Calculated properties

r2SCAN gives the (10-17) surface of Sr4CaO5 (R-3m) a surface energy σ of 0.83 J m-2. r²SCAN+U predicts that a (111)-oriented surface of Cs$_2$TlMoF$_6$ (Fm$\bar{3}$m, #225) has a surface energy σ of 0.22 J m-2.